Calculated properties

## VSn₄Se₁₀ in No. 164
r2SCAN+D3(BJ) results
total magnetic moment per atom: 0.1 μ_B/atom

## C₂₃H₁₂F₃NO₆Se₄ in No. 2, same cell size and shape as C₂₃H₁₂F₃NO₆S₄
rVV10 results
remark: doubtful
CBM effective mass: 5.28 m0

## Cd₂Be₅S₇ in No. 160
r²SCAN results
CBM effective mass: 0.55 m0

## RbAgSiCl₆ in No. 149
r²SCAN results
average volume per atom: 29 Å³/atom

## C₅₂H₄₆O₄ in No. 2, P = 2 GPa
M06-2X results
computed electronic band gap: 4.8 eV

## CoNi₅Te₈ in No. 216
r²SCAN results
average volume per atom: 21 Å³/atom

## ZrP₂O₆H₂ in No. 164, (0001) biaxial strain, ε = -0.8%
HSE06+D3 results
remark: doubtful
hole effective mass mh* harmonically averaged over directions: 1.826 m0

## KTlAu₂I₄ in No. 23, (010) biaxial strain, ε = -2.4%
MN12-SX results
computed direct band gap: 3.373 eV
hole effective mass mh* harmonically averaged over directions: 1.520 m0

## Fe4Co3 in I4/mmm, at 4 GPa
GGA-PBEsol results
unit cell dimension a: 2.781 Å
lattice parameter c: 19.52 Å
mass per unit volume: 8.801 g/cc
mean distance to the closest neighbouring atom: 2.409 Å
shortest Co–X distance (X in the first shell): 2.407 Å
maximum first-shell bond length around cobalt: 2.411 Å

## SrLaFe₂O₅ in No. 123
N12 results
total magnetic moment per atom: 0.7 μ_B/atom

## AsRhF₆ in No. 148
r²SCAN results
ΔEf: -1.9 eV/atom

## SnGaBr₅ in No. 71
revM06 results
computed electronic band gap: 2.5 eV

## Ru₃Ir₄ in No. 139, same cell size and shape as Ni₃Ir₄
DFT-LDA results
mean density of states in a window of roughly ±0.2 eV centred on EF: 0.879 states/eV per atom

## C₅RuSe₅ in No. 15, P = 4 GPa
rVV10 results
average volume per atom: 20 Å³/atom

## high quartz (silica), +2.4% strain along [0001], no Poisson relaxation
Vashishta (force field) results
E(ε) − E(0): 1.833 meV per atom
σ_uniaxial (tensile > 0): 1.709 GPa

## Y3Ni2MnAl3 in P-62m, -2.25% biaxial strain in the (0001) plane
GGA-PBEsol results
average volume per atom: 18 Å³/atom

## Zr₅Cu₂In in No. 139
r²SCAN results
ΔEf: -0.2 eV/atom

## PbLiSeF in P4/nmm
GGA-PBEsol results
hole effective mass mh* harmonically averaged over directions: 0.770 m0
G_VRH: 24.67 GPa
VRH Young's modulus: 64.13 GPa
elastic tensor component C11: 96.52 GPa
elastic tensor component C12: 36.72 GPa

## K₃Rb₂AuO₂Te in No. 115
HSE results
ΔEf: -1.1 eV/atom

## guanajuatite (bismuth selenide), sheared by +2.25% between the [010] and [001] axes
rev-vdW-DF2 results
computed direct band gap: 0.933 eV
lab value: unstrained Bi2Se3 (R-3m): band gap 0.3 eV (298 K)

## MgSn5O6 in P4mm
r²SCAN results
CBM effective mass: 0.37 m0

## MnP-type molybdenum monoarsenide, uniaxial [010] strain of +0.75%
r2SCAN+rVV10 results
mean density of states in a window of roughly ±0.2 eV centred on EF: 0.523 states/eV per atom
E(ε) − E(0): 0.603 meV per atom
σ_uniaxial (tensile > 0): 1.405 GPa

## TaNbI₆Br₂ in No. 5, uniaxial [010] strain of +0.75%
HSE06+D3 results
computed electronic band gap: 1.0 eV

## Ba₃SnS₄ in No. 25
GLLB-SC results
CBM effective mass: 0.66 m0